Calculated properties

[r2SCAN+U] trigonal PrCrTeO6 in P-31c, no. 163: bulk modulus = 152 GPa
[DFT-r2SCAN] orthorhombic Pt2Cu in Pnma, no. 62, (210) surface plane: work function Φ = 5.46 eV